First-principles data

[HSEsol] ordered Zr₀.₅Ti₀.₅Te₂ (P2/m, monoclinic) (remark: doubtful: the average over energy may be far from the value at the Fermi level itself, and can even change the other way): N(E) within ~0.2 eV of E_F = 0.211 states/eV per atom